DFT results

Sb substituting for Se (site 2 of 2) in 4Hb-TaSe2 [P63/mmc] (1 in 32) was studied in r2SCAN+D3(BJ), where its lattice constant a equals 3.468 Å, its lattice constant c equals 25.29 Å and its change in volume per atom equals 0.383 %.
iodide of Millon's base (Hg2NI) was studied in HSE06 hybrid DFT, where its energy of formation equals 0.22 eV/atom.
Within HSE06 hybrid DFT, the magnesium cadmium zinc sulfide MgCd3Zn2S6 [#8] is found to have a volume of 23.1 Å³/atom.
Within r2SCAN meta-GGA, the Co-Ni compound Co5Ni [#6] is found to have a reflectance at 589 nm of 68.41 %, a refractive index at 589 nm of 3.518 and a refractive index at 193 nm of 1.263.
The (100) surface plane of Hf-Fe compound Hf4Fe [#87] (3.8 Å thick layer) was studied in DFT (PBEsol), where its surface energy equals 2.18 J/m2.
An iron dopant on a palladium site (FePd) in ordered TiPdNiIn0.5Al0.5 [#115] (sublattice concentration 1/8) was studied in MACE-MPA-0 (machine-learned potential), where its substitution energy equals 0.65 eV.
Within HSE06 hybrid DFT, a neutral indium vacancy (VIn) in scandium indium aluminum nitride Sc3In2AlN6 [#10] (24 atoms per supercell) (remark: doubtful: the moment doesn't fit the electron count, so bands are partly filled on this k-mesh) is found to have a calculated widest gap near the Fermi level of 0.943 eV, a calculated gap between filled and empty levels of 0.000 eV, a net spin moment of the cell of 2.75 μB and a largest spin moment on one atom of 0.409 μB.
A rhodium dopant on a hafnium site (RhHf) in AlB2-type HfB2 (sublattice concentration 1/8) was studied in DFT-LDA, where its density of states within about 0.4 eV of the Fermi level equals 0.213 states/eV per atom.
A neutral titanium vacancy (VTi) (next to 2 C and 1 N) in Ti8C3N2 [#12] (26-atom supercell, referenced to the pure elements) was studied in HSE06 hybrid DFT (remark: doubtful: it includes the strain energy of another functional's geometry), where its defect formation energy equals 4.05 eV.
Within HSEsol, the zinc tin fluoride ZnSnF6 [#148] is found to have a calculated widest gap near the Fermi level of 6.340 eV and a calculated gap between filled and empty levels of 6.340 eV.
A germanium dopant on an arsenic site (GeAs) (next to 1 Al and 3 Ga) in Ga5AlN3As3 [#157] (sublattice concentration 1/9) was studied in r2SCAN meta-GGA, where its density of states within about 0.4 eV of the Fermi level equals 0.120 states/eV per atom.
Within r2SCAN+D3(BJ), In2Te2S3 [#12] is found to have a volume of 28.3 Å³/atom.
A neutral H interstitial in Ti3Ga [Pm-3n] (32-atom cell, Ga-rich) was studied in HSE06 hybrid DFT (remark: doubtful: it includes the strain energy of another functional's geometry), where its defect formation energy equals -0.55 eV.
A neutral rhodium vacancy (VRh) in Ir-Rh-Ni-Al compound IrRhNiAl3 [#156] (36 atoms per supercell) was studied in HSE06 hybrid DFT, where its density of states within about 0.4 eV of the Fermi level equals 0.322 states/eV per atom.
Within r2SCAN meta-GGA, Sr2Zn4AlSn3 [P-4m2] is found to have a volume of 23.2 Å³/atom.
Within DFT (PBEsol), a neutral silver-on-cobalt antisite defect (AgCo) in Ru-Co-Ag compound Ru6CoAg [#123] (32-atom supercell, referenced to the pure elements) is found to have a defect formation energy of 2.13 eV.
Ti4ZnInO2 [P-6m2] was studied in BEEF-vdW, where its density of states within about 0.4 eV of the Fermi level equals 0.705 states/eV per atom.
Within TASK, the (100) surface of CsAg3Se2 [C2/m] (22.8 Å film) is found to have an ionization energy of 3.58 eV.
the cesium copper fluoride CsCuF3 [#140] was studied in DFT (PBEsol), where its density of states within about 0.2 eV of the Fermi level equals 0.194 states/eV per atom, its shear modulus (Hill average) equals 17.15 GPa, its Young's modulus (Hill average) equals 43.76 GPa, its elastic constant C11 equals 44.11 GPa, its elastic constant C12 equals 9.89 GPa and its elastic constant C13 equals 25.92 GPa.
Within HISS, the (10-10) surface plane of scandium iron selenide Sc6FeSe2 [#189] (19.0 Å thick layer) (remark: doubtful: the cells may differ in a second way, such as a distortion that only some of them made, so their differences needn't come from the stated change) is found to have a density of states within about 0.2 eV of the Fermi level of 0.545 states/eV per atom.
Al6AsSb5 [#5] was studied in r2SCAN meta-GGA, where its volume equals 28.3 Å³/atom.
A rhenium dopant on a germanium site (ReGe) (site 1 of 3) in CaGe2O5 [#2] (sublattice concentration 1/8) was studied in DFT (PBEsol) (remark: doubtful: two programs disagree under PBEsol), where its largest spin moment on one atom equals 1.550 μB.
Within HSE12s, a two-dimensional (2D) nanosheet of W2MoS4Te2 [#8] (N = 2 layers) is found to have a calculated band gap of 0.80 eV.
Ga substituting for Zn in Ta4ZnC2P [P-6m2] (1 in 4) was studied in mBEEF, where its density of states within about 0.4 eV of the Fermi level equals 0.317 states/eV per atom.